First-principles data

- ferroelectric PbBi2Nb2O9: r2SCAN meta-GGA (remark: without LO-TO splitting) highest zone-center phonon 883 cm⁻¹
- Ti3O3N2 (Cm): r2SCAN meta-GGA refractive indices for light polarised (at θ = 57° from z and φ = 0° from x) 2.651, refractive indices for light polarised (at θ = 33° from z and φ = 180° from x) 2.799, refractive indices for light polarised (along b) 2.861